{"compound": "a shorted capacitor of polar (Pca21) Hf0.5Zr0.5O2 (111) between Rh(111) electrodes", "system": "6 cation planes thick, ordered alloy, fcc Rh strained to fit the film, abrupt single-domain model, polarization counted from cubic fluorite, with 1/2 O added and 1/2 H added for each outermost cation at its top interface, polarized away from the top interface", "method": "r2SCAN+rVV10", "remark": "not checked against measurements; includes any change in the interface's reconstruction", "interface hydroxylation energy vs. O2 and H2 at 0 K, without corrections [eV per OH added]": -2.46}
{"compound": "a shorted capacitor of polar (Pca21) ZrO2 (001) between Mo(110) electrodes", "system": "8 cation planes thick, bcc Mo strained to fit the film, abrupt single-domain model, polarization counted from cubic fluorite, with 1/2 O added and 1/2 H added for each outermost cation at its top interface, polarized away from the top interface", "method": "r2SCAN+rVV10", "remark": "not checked against measurements; includes any change in the interface's reconstruction", "interface hydroxylation energy vs. O2 and H2 at 0 K, without corrections [eV per OH added]": -4.62}